Simulation summary

According to HSE, H in an interstitial position in pentafluorophenylsilver (AgC6F5) [Cmcm] has a transition level above valence band (+1/0) of 0.22 eV, a transition level below conduction band (+1/0) of 3.77 eV, a transition level above valence band (0/-1) of 2.61 eV and a transition level below conduction band (0/-1) of 1.38 eV.
According to r2SCAN+rVV10, a neutral S vacancy defect in niobium trisulfide-HP (2e site (0.84, 0.25, 0.93), under S-rich conditions) has a defect formation energy of 0.97 eV.
At the HSE level, the (010) surface of KH2PO2 [C2/c] (ending in 2 H over K, from the bulk band edges) shows an electron affinity of -0.04 eV.
At the HSE level, a H vacancy defect in C15H13F [Cc] (Wyckoff position 4a (0.3, 0.29, 0.17)) shows a transition level above valence band (+1/0) of 0.49 eV, a transition level below conduction band (+1/0) of 3.73 eV, a transition level above valence band (0/-1) of 3.07 eV and a transition level below conduction band (0/-1) of 1.15 eV.
At the HSE level, interstitial H in anorthite (CaAl2Si2O8) [P-1] shows a transition level above valence band (+1/-1) of 4.67 eV and a transition level below conduction band (+1/-1) of 2.06 eV.
At the r²SCAN level, the (10-11) surface of Ir3Se8 [R-3] (ending in half a plane of Se over Ir) shows a work function of 5.21 eV.
According to r2SCAN with HSE06 band edges, Sb on Sn's site in Ga4SnS7 [Pc] (in the growth that favours it most) has a formation energy with Fermi level at valence band top (charge +1) of -1.16 eV, a formation energy with Fermi level at valence band top (charge 0) of 1.09 eV, a formation energy with Fermi level at valence band top (charge -1) of 3.35 eV, a formation energy with Fermi level at valence band top (charge -2) of 6.11 eV and a formation energy with Fermi level at valence band top (charge -3) of 8.37 eV.
At the r²SCAN level, the (001) facet of Ba2Cr3As2O2 [I4/mmm] (a half layer of Ba termination above CrO2) shows a work function of 1.15 eV.